Task: estimate the r2SCAN+rVV10 result for C12H10BrCuN6 (space group P-1).
Answer: mean Bader basin volume (Cu) 14.3 Å³, mean Bader basin volume (C) 9.7 Å³, mean Bader basin volume (N) 12.8 Å³, mean Bader basin volume (H) 5.6 Å³ and mean Bader basin volume (Br) 39.0 Å³